ScCr2Pd9 [P4/mmm] by r2SCAN with spin–orbit coupling => magnetocrystalline anisotropy K 0.055 MJ/m³, E_MCA 0.031 meV per magnetic atom
Li2CrV(PO4)2(OH)2 [P-1] by r2SCAN with spin–orbit coupling => m_orb(Cr) for M ∥ [−0.92 0.11 1] -0.026 μ_B, m_orb(V) for M ∥ [−0.92 0.11 1] -0.032 μ_B, m_orb(Cr) for M ∥ [−0.98 1 −0.50] -0.024 μ_B, m_orb(V) for M ∥ [−0.98 1 −0.50] -0.035 μ_B
BiAlS [C2/m] by r2SCAN+rVV10 => visible transmittance T_vis at a film thickness of 10 nm 70 %
P6/mmm ThNi2(10-10) on R-3m GeSb2Te4(0001) by r2SCAN+rVV10 with HSE06 band edges (remark: this method failed a lab check: a barrier's change between two metals on one substrate) => electron Schottky barrier 0.16 eV, hole Schottky barrier -0.04 eV